Calculated properties

Pd-Ag compound Pd7Ag2 [P-31m] by DFT-PBEsol => mean atomic volume 15 Å^3/atom
Nb-Co-Ni compound NbCo2Ni [R-3m], (0001) slab, slab thickness = 18.5 Å by vdW-DF2 => density of states within about 0.2 eV of the Fermi energy 0.895 states/eV per atom, spin polarization P close to the Fermi level -27.81 %, maximum spin magnetic moment on a single atom 0.661 Bohr magnetons
Sn2Ge2STe3 [Pm] by r2SCAN+rVV10 => mh* (harmonic average over directions) 0.290 mₑ
Sr2Fe2OSe2F2 [I4/mmm], neutral Fe monovacancy, 36-atom host supercell, chemical potentials taken from the elemental phases by DFT-PBEsol => defect formation energy -0.1 eV
SnAu [Pm-3m], (110) surface, 7.4 Å film by DFT (r2SCAN) => specific surface energy 0.4 J m⁻²
magnesium palladium fluoride (MgPdF4) [Cmmm], (010) slab, slab thickness = 13.3 Å by hybrid DFT (HSE06) => work function Φ 6.2 eV
Y3GeTe2(10-10) surface [P-3m1], slab thickness = 11.0 Å by r2SCAN+SOC => density of states within about 0.2 eV of the Fermi energy 0.426 states/eV per atom
strontium lanthanum cobalt hydride (SrLaCoH6) [F-43m], neutral Co monovacancy, cell size N_atoms = 36 by DFT-PBEsol (remark: doubtful) => net μ_spin per cell 0.001 Bohr magnetons
Sc-Pt-Ga compound Sc3PtGa5 [P-62m], neutral Sc monovacancy, 27-atom host supercell, chemical potentials taken from the elemental phases by DFT-PBEsol => defect formation energy 3.4 eV
Cs2BaCd2Se4 [C2/m], (010) surface, 8.9 Å film by DFT-PBEsol => specific surface energy 0.4 J m⁻²
V-Cr-Ga compound V6CrGa [Pm-3] by DFT-PBEsol => bulk modulus 201 GPa
Y-Ni-Al compound YNi4Al [Cmmm], neutral Y monovacancy, cell size N_atoms = 36 by SOGGA => density of states within about 0.4 eV of the Fermi energy 0.829 states/eV per atom
Ag-Zn-In compound AgZn4In [F-43m], Ga at the Zn position, on 1 of 16 sublattice sites by DFT-PBEsol (remark: doubtful) => density of states within about 0.4 eV of the Fermi energy 0.295 states/eV per atom
L12 ZrRh3 [Pm-3m], Hf substituting for Zr, 1 in 8 by PET-MAD-S 1.6 (machine-learned potential) => ΔE_sub -0.1 eV
hafnium titanium silicide (HfTi2Si2) [P4/mbm] by HISS => calculated VBM–CBM gap 0.0 eV
lanthanum palladium silicide (LaPd6Si4) [P-6m2], Al at the Si position (9-fold site), on 1 of 12 sublattice sites by TM => density of states within about 0.4 eV of the Fermi energy 0.441 states/eV per atom
zirconium niobium tungsten nitride (ZrNb2WN4) [P3m1], (11-20) slab, slab thickness = 4.5 Å by hybrid DFT (HSE06) => calculated VBM–CBM gap 0.0 eV
W2NiB2 [Immm] by hybrid DFT (HSE06) => density of states within about 0.2 eV of the Fermi energy 0.218 states/eV per atom
Ba-Mg-Zn compound Ba4Mg3Zn [P4/mmm], neutral Zn monovacancy, 32-atom host supercell, chemical potentials taken from the elemental phases by MACE-MPA-0 (machine-learned potential) => defect formation energy 0.6 eV
hafnium zirconium boride (HfZrB4) [P6/mmm], (11-20) slab, slab thickness = 6.3 Å by hybrid DFT (HSE06) => density of states within about 0.2 eV of the Fermi energy 0.290 states/eV per atom
titanium vanadium arsenide (TiVAs) [P4/nmm], (100) slab, slab thickness = 7.1 Å by MS0 => density of states within about 0.2 eV of the Fermi energy 0.581 states/eV per atom
BaLa3 [P4/mmm], (110) surface, 13.1 Å film by DFT (r2SCAN) => density of states within about 0.2 eV of the Fermi energy 1.713 states/eV per atom
NaBeP [P4/nmm], (100) surface, 11.2 Å film by WC (remark: doubtful: it includes the strain energy of another functional's geometry) => specific surface energy 0.6 J m⁻²
InGa6P5As2 [R3m], neutral P monovacancy (site 5 of 5), cell size N_atoms = 42 by hybrid DFT (HSE06) => calculated energy of the lowest unoccupied state relative to the highest occupied state 0.000 eV
Cd3Hg2SeTe4(100) surface [Imm2], slab thickness = 4.6 Å by hybrid DFT (HSE06) => VBM depth below vacuum 5.7 eV
Heusler ScCu2Al(110) surface, slab thickness = 4.3 Å by AM05 => work function Φ 3.2 eV
CuInO3 [R3m], (11-20) surface, 10.2 Å film by hybrid DFT (HSE06) (remark: doubtful: it includes the strain energy of another functional's geometry) => specific surface energy 0.4 J m⁻²
Pd-Au-Al compound PdAu2Al6 [Immm], (100) slab, slab thickness = 4.2 Å by r2SCAN+SOC => density of states within about 0.2 eV of the Fermi energy 0.537 states/eV per atom
Hf3S4Se2 [P31m], 2D sheet, number of layers: 3 by rVV10 => CBM depth below vacuum 5.2 eV
Cr-Pt compound CrPt4 [I4/m] by PET-OMat-S (machine-learned potential) => mean atomic volume 15 Å^3/atom
strontium iridium copper antimonide (Sr2Ir4CuSb3) [P-4m2] by LDA (VWN) => calculated VBM–CBM gap 0.0 eV
Ca-La-Pd-Ga compound CaLaPd4Ga2 [P-6m2], (11-20) slab, slab thickness = 4.4 Å by WC (remark: doubtful: it includes the strain energy of another functional's geometry) => specific surface energy 1.2 J m⁻²